Mg1 Pd3 (P63/mmc, hexagonal), H interstitial (H_i) / r2SCAN meta-GGA / H binding energy (one added atom): 0.23 eV / relaxation volume of one H interstitial: 3.0 Å3
Tb2HfAl9 (P4/mmm), interstitial H / r2SCAN meta-GGA (remark: 4f moments left out) / H binding energy (one added atom): -0.50 eV / relaxation volume of one H interstitial: 4.3 Å3 / change in total magnetic moment of the cell on adding one H atom: 0.00 μ_B
LaSmThAl6 (P6mm), interstitial H / DFT (PBEsol) (remark: 4f moments left out) / H binding energy (one added atom): 0.51 eV / relaxation volume of one H interstitial: 1.5 Å3 / change in total magnetic moment of the cell on adding one H atom: 0.00 μ_B
LaPrMg4 (P4/nmm), interstitial H / r2SCAN meta-GGA (remark: 4f moments left out) / H binding energy (one added atom): 0.61 eV / relaxation volume of one H interstitial: -3.8 Å3 / change in total magnetic moment of the cell on adding one H atom: -0.45 μ_B
Bi1 Pd2 Tm5 (I4/mcm, tetragonal), H interstitial (H_i) / r2SCAN meta-GGA (remark: 4f moments left out) / H binding energy (one added atom): 1.10 eV / relaxation volume of one H interstitial: 2.4 Å3 / change in total magnetic moment of the cell on adding one H atom: 0.00 μ_B
Mo5SiB2 (I4/mcm), interstitial H / r2SCAN meta-GGA / H binding energy (one added atom): -0.08 eV / relaxation volume of one H interstitial: 2.0 Å3 / change in total magnetic moment of the cell on adding one H atom: 0.00 μ_B
DyNiB4 (I4/mmm), interstitial H / r2SCAN meta-GGA (remark: 4f moments left out) / H binding energy (one added atom): 0.19 eV / relaxation volume of one H interstitial: 2.1 Å3 / change in total magnetic moment of the cell on adding one H atom: 0.00 μ_B
Bi1 Ca1 Pd6 (Fm-3m, cubic), H interstitial (H_i) / r2SCAN meta-GGA / H binding energy (one added atom): 0.27 eV / relaxation volume of one H interstitial: 2.3 Å3 / change in total magnetic moment of the cell on adding one H atom: 0.00 μ_B
Ag1 La1 Ni4 (F-43m, cubic), H interstitial (H_i) / r2SCAN meta-GGA / H binding energy (one added atom): 0.43 eV / relaxation volume of one H interstitial: 4.1 Å3 / change in total magnetic moment of the cell on adding one H atom: -0.63 μ_B
Ho1 Rh1 Si3 (I4mm, tetragonal), H interstitial (H_i) / r2SCAN meta-GGA (remark: 4f moments left out) / H binding energy (one added atom): -0.71 eV / relaxation volume of one H interstitial: 4.8 Å3 / change in total magnetic moment of the cell on adding one H atom: 0.00 μ_B
Dy1 Ga2 Te2 (P-3m1, trigonal), H interstitial (H_i) / r2SCAN meta-GGA (remark: 4f moments left out) / H binding energy (one added atom): 0.12 eV / relaxation volume of one H interstitial: 10.2 Å3 / change in total magnetic moment of the cell on adding one H atom: 0.00 μ_B
YbCu4Ag (F-43m), interstitial H / r2SCAN meta-GGA / H binding energy (one added atom): -0.12 eV / relaxation volume of one H interstitial: 3.5 Å3 / change in total magnetic moment of the cell on adding one H atom: 0.00 μ_B
Cu4 La1 Sr1 (P6/mmm, hexagonal), H interstitial (H_i) / r2SCAN meta-GGA / H binding energy (one added atom): 0.45 eV / relaxation volume of one H interstitial: 3.1 Å3 / change in total magnetic moment of the cell on adding one H atom: 0.00 μ_B
Mg1 Ni2 Tb5 (I4/mcm, tetragonal), H interstitial (H_i) / r2SCAN meta-GGA (remark: 4f moments left out) / H binding energy (one added atom): 1.09 eV / relaxation volume of one H interstitial: -1.3 Å3 / change in total magnetic moment of the cell on adding one H atom: 0.00 μ_B
Nb1 Sb1 Si3 Ti1 (Cmcm, orthorhombic), H interstitial (H_i) / r2SCAN meta-GGA / H binding energy (one added atom): -1.16 eV / relaxation volume of one H interstitial: 3.1 Å3 / change in total magnetic moment of the cell on adding one H atom: 0.00 μ_B
Ir1 Lu1 Si3 (I4mm, tetragonal), H interstitial (H_i) / r2SCAN meta-GGA / H binding energy (one added atom): -0.74 eV / relaxation volume of one H interstitial: 4.8 Å3 / change in total magnetic moment of the cell on adding one H atom: 0.00 μ_B
ZrTa2WC4 (Cmmm), interstitial H / r2SCAN meta-GGA / H binding energy (one added atom): -1.50 eV / relaxation volume of one H interstitial: 4.4 Å3 / change in total magnetic moment of the cell on adding one H atom: 0.00 μ_B
ferrite (Fe), H interstitial (H_i) / r2SCAN meta-GGA / H binding energy (one added atom): -0.10 eV / relaxation volume of one H interstitial: 1.9 Å3 / change in total magnetic moment of the cell on adding one H atom: -0.29 μ_B / decrease in total magnetic moment on adding one H atom: 0.29 μ_B
Y3Cu2Al7 (R-3m), interstitial H / r2SCAN meta-GGA / H binding energy (one added atom): -0.18 eV / relaxation volume of one H interstitial: 1.7 Å3 / change in total magnetic moment of the cell on adding one H atom: 0.00 μ_B
HoAl2 (Fd-3m), interstitial H / r2SCAN meta-GGA (remark: 4f moments left out) / H binding energy (one added atom): -0.12 eV / relaxation volume of one H interstitial: 2.5 Å3 / change in total magnetic moment of the cell on adding one H atom: 0.00 μ_B
B6 Ta1 Ti1 W1 (R3m, rhombohedral), H interstitial (H_i) / r2SCAN meta-GGA / H binding energy (one added atom): -2.45 eV / relaxation volume of one H interstitial: 4.8 Å3 / change in total magnetic moment of the cell on adding one H atom: 0.00 μ_B
Ho1 Ir1 Ru1 Si2 (P4/nmm, tetragonal), H interstitial (H_i) / r2SCAN meta-GGA (remark: 4f moments left out) / H binding energy (one added atom): -0.21 eV / relaxation volume of one H interstitial: 1.9 Å3 / change in total magnetic moment of the cell on adding one H atom: 0.00 μ_B
Ir1 Rh1 Si2 Y1 (P4/nmm, tetragonal), H interstitial (H_i) / r2SCAN meta-GGA / H binding energy (one added atom): -0.56 eV / relaxation volume of one H interstitial: 1.8 Å3 / change in total magnetic moment of the cell on adding one H atom: 0.00 μ_B
B4 Ir4 Lu1 (P42/n, tetragonal), H interstitial (H_i) / r2SCAN meta-GGA / H binding energy (one added atom): -0.85 eV / relaxation volume of one H interstitial: 3.2 Å3 / change in total magnetic moment of the cell on adding one H atom: 0.00 μ_B
Al6 La1 (P42/mnm, tetragonal), H interstitial (H_i) / r2SCAN meta-GGA / H binding energy (one added atom): -0.31 eV / relaxation volume of one H interstitial: 2.1 Å3 / change in total magnetic moment of the cell on adding one H atom: 0.00 μ_B
ErNiB4 (Pbam), interstitial H / r2SCAN meta-GGA (remark: 4f moments left out) / H binding energy (one added atom): -1.01 eV / relaxation volume of one H interstitial: 2.4 Å3 / change in total magnetic moment of the cell on adding one H atom: 0.00 μ_B
Ba3 Pd8 (R3m, rhombohedral), H interstitial (H_i) / BEEF-vdW / H binding energy (one added atom): 0.51 eV / relaxation volume of one H interstitial: 3.5 Å3 / change in total magnetic moment of the cell on adding one H atom: 0.00 μ_B
CaCN2 (R-3m), interstitial H / r2SCAN meta-GGA / H binding energy (one added atom): -1.97 eV / relaxation volume of one H interstitial: 0.2 Å3 / change in total magnetic moment of the cell on adding one H atom: 1 μ_B
Pt1 Sn1 Tm1 (P-62m, hexagonal), H interstitial (H_i) / r2SCAN meta-GGA (remark: 4f moments left out) / H binding energy (one added atom): 0.45 eV / relaxation volume of one H interstitial: 2.0 Å3 / change in total magnetic moment of the cell on adding one H atom: 0.00 μ_B
Cu1 Ga3 Sc1 (I4mm, tetragonal), H interstitial (H_i) / r2SCAN meta-GGA / H binding energy (one added atom): -0.61 eV / relaxation volume of one H interstitial: 3.7 Å3 / change in total magnetic moment of the cell on adding one H atom: 0.00 μ_B
Al1 Cu1 Te2 (P-4m2, tetragonal), H interstitial (H_i) / r2SCAN meta-GGA / H binding energy (one added atom): -1.29 eV / relaxation volume of one H interstitial: -1.3 Å3 / change in total magnetic moment of the cell on adding one H atom: 0.00 μ_B
Ta3BeB5 (P-62m), interstitial H / r2SCAN meta-GGA / H binding energy (one added atom): -1.74 eV / relaxation volume of one H interstitial: 2.4 Å3 / change in total magnetic moment of the cell on adding one H atom: 0.00 μ_B